First-principles data

Crystal & Symmetry & Method & Remark & E_form [eV per atom] \\
\hline
Ta2NbWC2 & P3m1 & r2SCAN+SOC & doubtful: it includes the strain energy of another functional's geometry & -0.54 \\